First-principles data

Task: estimate the HSE06+D3 result for TiZr3SSe7 (P3m1) (+1.2% biaxial strain in the (0001) plane).
Answer: lattice parameter along the a axis 3.751 angstrom, c-axis length 24.78 angstrom, theoretical density 4.985 g cm⁻³, avg. NN distance rNN 2.638 angstrom, shortest Ti–X distance (X in the first shell) 2.591 angstrom and d_max from Ti to its first coordination shell 2.591 angstrom

Q: What does PBEsol+DMFT give for NbS2 (R3m)?
A: The highest long-lived on-site d-electron moment in the paramagnetic (PM) phase is 0.245 μ_B, the largest instantaneous d-shell magnetic moment is 1.695 μ_B and the quasiparticle mass enhancement is 1.144.

Task: estimate the PBEsol result for LiNiLa2Si4 (Amm2, #38).
Answer: atomic volume 18 Å^3/atom

Task: estimate the HSE06 result for AlYLa2O6 (I4/m, #87) (on the lattice of La2ScAlO6).
Answer: calculated bandgap energy 4.8 eV

Task: estimate the r²SCAN result for V5Ge3 (P6_3/mcm, #193) (+1.5% biaxial strain in the (0001) plane) (remark: doubtful).
Answer: mean density of states in a window of roughly ±0.4 eV centred on EF 0.702 states/eV per atom, spin polarisation in the vicinity of the Fermi level 18.75 %, maximum spin magnetic moment on a single atom 1.232 μ_B, total energy per atom referenced to zero strain 7.359 meV per atom and ⟨σ∥⟩ (tension positive) 5.672 GPa

Task: estimate the PBEsol result for SnAg (Cmmm, #65).
Answer: reflectivity at 589 nm 78.48 %, refractive index n (λ = 589 nm) 1.407, refractive index n (λ = 193 nm) 0.706 and k at 193 nm 1.598

Task: estimate the PBEsol result for delafossite LaCuO2 (R-3m) (remark: doubtful).
Answer: orientationally averaged effective hole mass (harmonic average) 1.943 m₀

Task: estimate the DD-RSH-CAM result for C3H5NO2 (P-1, #2).
Answer: calculated smallest valence-to-conduction band gap at the same k-point 9.881 eV